Calculated properties

With detailed balance with unit sticking on rev-vdW-DF2, we obtain for Al(CH3)3(ads) on Ni2Al3(10-11) with Al termination (remark: this method missed its lab check on binding energies; some starts fell apart, so it may be short-lived) a log10(k_des/s⁻¹) at 200 °C of 5.8, a log10(k_des/s⁻¹) at 300 °C of 7.8 and a log10(k_des/s⁻¹) at 400 °C of 9.2.
Calculations on H atom transfer from adsorbed SiH2Br to the Si-terminated Mo5Si3(110) surface, leaving SiHBr* with RPBE//rev-vdW-DF2 (remark: not checked against measurements) yield a Δ_rE for separately adsorbed species of -0.06 eV.
Calculations on Ca-Sn co-doped wurtzite GaN with 4.17% Ca and 4.17% Sn on the cation sites (stress-free, one quasi-random Ga44Ca2Sn2N48 cell) with DFT (r2SCAN) (remark: not checked against measurements) yield a static dielectric constant in the c-plane, strain-clamped of 9.93 and an ε_zz (static, z ∥ c) at constant strain of 11.08.
Calculations on the etch step *IrO2 + *O → IrO3(g) (the Ir is an adatom, and takes O from the terrace) on (111) surface of iridium carrying 8.8 O per nm² on the terrace (1.02 nm² cell) with rev-vdW-DF2//r2SCAN+rVV10 (remark: not checked against measurements; its electronic state is in doubt; the open-shell product is less sure) yield a reaction energy with the separated products as the final state of 1.86 eV, a ΔE_des of the gaseous product of 2.10 eV and a desorption energy of the gas-phase product from its most stable adsorbed configuration found of 2.43 eV.
Calculations on the product complex of the vapor-phase ligand redistribution SiF4 + AlI3 → SiF3I + AlFI2 (singlet) with r2SCAN-D4//ωB97X-D3(BJ) (remark: not checked against measurements) yield an enthalpy relative to the separated reactants at 298 K of 8.7 kJ mol⁻¹.
Calculations on a regular Si-Si bond with added OH near the interface of SiO2 on Si0.75Ge0.25(001) strained to Si (1.6 Å into the Si0.75Ge0.25 from interface 1) with DFT (r2SCAN) (remark: one site in one model; one charge is only metastable; a lower structure may be missing; its depth differs with its charge; the same calculation in HSE06 missed its lab check) yield a defect transition level (+1/0) above E_V of Si0.75Ge0.25 of 0.99 eV and a defect transition level (+1/-1) above E_V of Si0.75Ge0.25 of 0.65 eV.
Calculations on a self-supporting film (orientation (001), thickness 1.14 nm) of tantalum phosphide [I41md, tetragonal] (8 atomic layers, unlike faces with the top one Ta-terminated, with 9 N atoms/nm² adsorbed in an ordered layer on the top face, 300 K, current along the less conductive in-plane <100> axis) with PBEsol on rescaled r2SCAN geometries (remark: not checked against measurements; for the clean film: functionals differ widely on its moments) yield a ballistic conductance normalized to the clean-film value in the same crystallographic direction of 0.785.
With r2SCAN ΔSCF, we obtain for an O atom (neighbours Ga at 1.83 Å (which has 4 O), Zn at 1.88 Å (4 O), Zn at 1.92 Å (4 O); 3.75 Å from the defect) at an O vacancy (charge +2; the missing O was bonded to 1 Ga and 2 Zn; nearest metals Zn at 2.4 Å, Ga at 2.4 Å, Zn at 3.0 Å, Zn at 3.2 Å and Zn at 3.5 Å) in amorphous Ga-Zn oxide (Ga:Zn = 1:2) (remark: not checked against measurements; a learned potential made the glass; without the cell's charged background, about 0.2 eV higher per unit of positive charge) an O 1s core-level binding energy shift relative to the O average in the defect-free film of -0.48 eV.
Calculations on ZnO(10-10)-supported Mg_3 (clean surface, wurtzite phase) (lowest heaped or upright form) with r2SCAN+rVV10 yield a minimum Mg-Mg interatomic distance in the cluster of 3.12 Å, a minimum distance to surface O atoms of 1.98 Å, a total Bader charge of the cluster of 2.39 e, a net Hirshfeld spin moment of the cluster of 0.8 μ_B and an E_adh (vs. isolated cluster at its as-adsorbed geometry, positive if bound) of 5.07 eV.
Calculations on the recoil ejection of Mo from the surface of initially clean Mo(100) surface with F at a coverage of 10.1 × 10¹⁴ cm⁻² (kick along the outward normal to the Mo atom, which has 9 Mo-Mo and 2 Mo-F bonds to the surface and lies 1.43 Å below the highest atom, 0.79 nm² cell at 0 K, one trajectory after a recoil of 9.609 eV) with r2SCAN molecular dynamics yield a ΔE_pot(t = 119.91 fs) of 6.63 eV, a ΔE_pot(t = 149.33 fs) of 8.06 eV and a ΔE_pot(t = 188.56 fs) of 8.30 eV.
With PBEsol on HSE06 geometries, we obtain for Fe on Hf's site in HfSiO4 [I41/amd] (charge -1, spin 5/2, about D2d symmetry, nucleus: Si with 4 O at 1.61 to 1.64 Å, 2.99 Å from the atom with the most spin, mean of 2 alike) (remark: the isotropic part lacks core polarization) a ²⁹Si Fermi contact term of 1.28 MHz and an A_dip(²⁹Si) (A∥ = A_iso + 2A_dip) of -0.48 MHz.
With hybrid DFT (HSE06), we obtain for C on O's site next to Lu on Hf's site in monoclinic HfO2 [P21/c] (in its lowest form at each charge) (remark: not checked against measurements) a defect relaxation volume in charge state +2 at E_F = E_VBM of 2.9 Å3 and a V_rel (q = +2, E_F = CBM) of 3.0 Å3.
With PBEsol ΔSCF on r2SCAN+rVV10 geometries, we obtain for a C atom (bonded to H and 2 C, and to Ni of the surface) of intact adsorbed RuCp2 on clean (010) face of orthorhombic NiSi (Pnma, shortest axis b) (coverage 0.89 per nm²) (remark: not checked against measurements; the thin slab distorts; the surface is metastable, as it has a lower form; partly dissociated, with a bond stretched by over 18%) a C 1s CLS (reference: C bonded to H, 2 C and Ru in RuCp2 gas, adsorbate-free surface WF added) of -1.20 eV.
With DFT (r2SCAN), we obtain for the Ag_Ti defect in antiferrodistortive strontium titanate (charge +1) (remark: such values missed their lab check, which had only other elements; metastable, as the same atoms form a lower defect) an initial-state E_B(defective) − E_B(pristine) for Sr 3d, averaged over 8 atoms 3.4 Å from the defect center of -0.04 eV and an initial-state Ti 2p BE shift vs. pristine bulk (one atom, 4.0 Å from defect center) of 0.06 eV.
Calculations on the band of the O-H stretch of weakly hydrogen-bonded OH bonded to Si (the lower in wavenumber of 2 such; one mode per cell) at the reacting site before the step O-SiMe3* + SiCl4 → O-SiCl3* + SiMe3Cl (earlier: SiMe3(NMe2) binds at O-H and loses NMe2 as HNMe2) on alpha-cristobalite SiO2 (101) surface carrying 4.9 × 10¹⁴ single silanols/cm² (1.6 nm² cell) with rev-vdW-DF2 (remark: such values missed their lab check in r2SCAN+rVV10) yield a harmonic vibrational frequency of 3542 cm⁻¹.
With DFT (r2SCAN), we obtain for a Zn atom (bonded to 4 O; 3.53 Å from the defect) at interstitial H (charge -1; as H on metal; nearest metals Ga at 1.7 Å, Zn at 1.8 Å, Ga at 2.8 Å, Ga at 3.0 Å and Ga at 3.1 Å) in In-Ga-Zn oxide (amorphous, 1:4:1 metal atomic ratio) (remark: not checked against measurements; a learned potential made the glass; usually not the lowest form at this charge; without the cell's charged background, about 0.2 eV higher per unit of positive charge; with the core hole its sign may differ) an initial-state chemical shift of the Zn 1s binding energy from its mean in the defect-free film of 0.04 eV and an initial-state zinc 1s core-electron binding energy minus that of the same atom without the defect of -0.21 eV.
With hybrid DFT (HSE06), we obtain for a near-interface V_Ga at Al2SiO5/GaN(0001) (3.5 Å into the GaN from interface 1, the Ga face, (0001), of GaN against Al2SiO5) (remark: one site in one model; the defect moves or rebonds away from this site; includes a wider rearrangement of the stack; this method missed its lab check) a defect transition level (+3/+2) above E_V of GaN of 1.59 eV, a defect transition level (+2/-1) above E_V of GaN of 2.05 eV and a defect transition level (+2/-2) above E_V of GaN of 2.00 eV.
Calculations on the (B_Ga + Mg_Ga) complex in zincblende gallium arsenide (charge -1, Cs symmetry, local vibrational mode: the highest of 6) with DFT (r2SCAN) yield a harmonic frequency of 528 cm⁻¹, a harmonic frequency calculated in the 64-atom host supercell with one k-point of 534 cm⁻¹ and a harmonic vibrational frequency with the defect's ¹¹B replaced by ¹⁰B of 552 cm⁻¹.
With DFT (r2SCAN), we obtain for an O atom (bonded to 3 Ga; 3.39 Å from the defect) at interstitial H (charge -1; as H on metal; nearest metals Ga at 1.6 Å, Ga at 1.8 Å, Ga at 2.8 Å, Ga at 2.9 Å and Ga at 3.0 Å) in amorphous Ga2O3 (remark: such values missed their lab check; a learned potential made the glass; usually not the lowest form at this charge) a nuclear quadrupole coupling constant C_Q of ¹⁷O of 5.16 MHz and a quadrupolar asymmetry parameter η_Q of 0.58.
Calculations on the (Ca_Zr + Cl_O) complex in monoclinic zirconia [P21/c, monoclinic] (charge -1, on the O site with 3 Zr at 2.05 to 2.16 Å, atom: Zr with 6 O at 2.07 to 2.21 Å and 1 Cl at 2.46 Å, 2.5 Å from the defect) with PBEsol ΔSCF on r2SCAN geometries (remark: such values missed their lab check, which had only other elements) yield a Zr 3d core-level shift relative to the perfect crystal of -0.23 eV.
With RPBE, we obtain for ruthenium [Fm-3m, cubic] (in biaxial tension in (111), equal strains in the plane, free along its normal) an average in-plane true stress at 0.8% biaxial strain of 5.11 GPa and an average in-plane true stress at 2% biaxial strain of 12.0 GPa.
Calculations on a shorted Hf0.5Zr0.5O2-based FeCAP (Pca21 phase, (111) orientation) with Rh(111) electrodes (6 cation planes thick, ordered alloy, fcc Rh strained to fit the film, abrupt single-domain model, polarization counted from cubic fluorite, with 1/2 F added for each outermost cation at its top interface, polarized away from the top interface, at the interface that the polarization points toward) with r2SCAN+rVV10 (remark: not checked against measurements) yield a distance between the film's outermost cation plane and the first electrode plane of 2.74 Å, an out-of-plane buckling of the electrode's atomic layer adjacent to the film of 0.19 Å, a Bader charge per unit area of the electrode half nearer the interface of -1.13 e/nm², a mean QTAIM charge of the outermost O atoms in the film of -1.25 e and a maximum height of the film's O atoms above its outermost cation plane of 0.78 Å.
Calculations on O diffusing interstitially in niobium diboride [P6/mmm, hexagonal] (in the slowest direction, along [001]) with r2SCAN+rVV10 + harmonic transition-state theory on rescaled r2SCAN geometries and vibrations (remark: not checked against measurements; the real crystal is probably full of vacancies, unlike this ideal one; most of the impurity would be trapped at vacancies, so a measured diffusivity would be lower) yield a log10 of the diffusion coefficient in m²/s at 100 °C of -23.6, a log10 of the diffusion coefficient in m²/s at 400 °C of -15.8, a log10 of the diffusion coefficient in m²/s at 800 °C of -12.2, an Arrhenius activation energy E_a of diffusion at 400 °C of 1.29 eV and a base-10 logarithm of the Arrhenius prefactor for diffusion in m²/s at 400 °C of -6.2.
Calculations on the (B_Ge + F_i) complex in zincblende SiGe (an ordered alloy, charge -1, spin 1/2, about Cs symmetry, nucleus: Si with 4 Ge at 2.35 to 2.40 Å, 2.35 Å from the atom with the most spin) with hybrid DFT (HSE06) (remark: this charge is never the stable one; probably depends on the cell's size) yield a net spin within the atom's Voronoi cell of 0.037 electrons, a local s-channel spin population (PAW-sphere projection) of 0.006 electrons, a l = 1 component of the spin population in the atom's PAW sphere of 0.001 electrons and a N_d↑ − N_d↓ in the atom's PAW sphere of 0.004 electrons.
Calculations on the cleavage of the Si-O bond of Si(OH)3-OPO(OH)2, a phosphosilicate-glass cluster model, by H2O with the help of H3PO4, in aqueous solution (3 further explicit waters, etchant at 1 mol/L, associative path) with PBE0-D3(BJ)/SMD//B3LYP-D4 (remark: this method missed its lab check) yield a ΔG of the reactant complex vs. separated reactants (25 °C) of -28.4 kJ mol⁻¹ and a ΔG of the product complex vs. separated reactants (25 °C) of -19.7 kJ mol⁻¹.
With DFT (r2SCAN), we obtain for C_N in the TiN(001)–m-HfO2(010)–TiN(001) capacitor stack with 7.5 surplus O per nm² (in the electrode's outer plane at interface 1, at a site bonded to 5 Ti, 9.4×10¹³ per cm²) (remark: one site in one model; not checked against measurements) an E^f(E_F = E_F,electrode) with atomic chemical potentials μ from graphite and molecular N2 of 2.48 eV.
Calculations on a Zn atom (with a share of the trapped electrons; neighbours O at 2.03, 2.04 and 2.13 Å; nearest metal Zn at 2.61 Å; 2.01 Å from the defect) at an O vacancy holding one H (charge -1; as H on metal; the missing O was bonded to 4 Zn; nearest metals Zn at 1.9 Å, Zn at 2.0 Å, Zn at 2.1 Å, Zn at 2.2 Å and Zn at 3.4 Å) in amorphous GaZnO_x (Ga/Zn = 1/5) with HSE06 on r2SCAN geometries (remark: such values missed their lab check; a learned potential made the glass; it may ionize in a larger cell; metals trap two of the electrons, and in HSE06 such forms are almost never as stable as charge +1) yield an electric quadrupole interaction constant C_Q(⁶⁷Zn) of 17.7 MHz and a quadrupolar asymmetry parameter η_Q of 0.84.
With r2SCAN+rVV10, we obtain for the etch step (*NH)2(*O)Si(OH) + H2O(g) + H2O(g) → (*NH)2Si(OH)2 + *OH + H2O(g) (H2O breaking the Si-O back bond, with a second H2O as the proton's relay) on non-crystalline Si2N2O with functional groups at areal densities of 1.7 nm⁻² (NH2), 3.4 nm⁻² (OH) and 3.4 nm⁻² (NH) (at the Si that starts bonded to O at 1.62, O at 1.66, N at 1.70 and N at 1.73 Å, whose 1.66 Å bond breaks, 1.18 nm² cell) (remark: one patch of a glass that a learned potential made; one site of one small amorphous model; the surface is metastable, as it has a lower form) a transition-state imaginary frequency ν‡ (lower limit) of 252 cm⁻¹.
Calculations on Mg on Si's site next to Si on N's site in beta-Si3N4 [P63/m] (on the N site with 3 Si neighbours at a mean 1.73 Å, net spin 0 μB at charge +1 and 1 μB at charge 0) with hybrid DFT (HSE06) yield a generalized coordinate change ΔQ, charge states +1/0 of 2.23 amu^½ Å and a largest single-atom relaxation between charge states +1 and 0 of 0.28 Å.
Calculations on a monolayer of In2Se3 based on the α-In2Se3 structure (at -1% biaxial strain, in a form with sixfold metals and the middle anion off-centre, on the polar form's lattice) with DFT (r2SCAN) (remark: not checked against measurements) yield a ΔE_tot w.r.t. the polar polymorph of 30.24 meV per 5-atom cell.
Calculations on the (Ca_Al + Zn_Al) complex in wurtzite aluminum nitride [P63mc, hexagonal] (in its lowest form at each charge) with DD-r2SCAN (remark: not checked against measurements) yield a relaxation volume ΔV_rel of the 0 charge state of 15.6 Å3, a biaxial strain coefficient of the formation energy, (001) plane, tensile strain positive, charge state q = 0 of -383 meV/%, a strain derivative of the defect formation energy for uniaxial stress along [100] (tensile strain positive), charge state 0, minimum over defect orientations of -137 meV/% and a strain derivative of the defect formation energy for uniaxial stress along [100] (tensile strain positive), charge state 0, maximum over defect orientations of -136 meV/%.
Calculations on solid Zn(C8H14NO)2 (C8H14NO has SMILES CC([O-])=CC(C)=NC(C)C) (molecular crystal, space group Iba2, 4 formula units per primitive cell) with rev-vdW-DF2 yield a mean bond length ⟨d(Zn–O)⟩ of 1.979 Å, a mean bond length ⟨d(Zn–N)⟩ of 1.991 Å, a shortest non-bonded C...H distance between molecules of 2.73 Å, a closest approach of hydrogen atoms in different molecules of 2.23 Å, a closest approach of carbon atoms in different molecules of 3.40 Å and a shortest non-bonded Zn...C distance between molecules of 4.39 Å.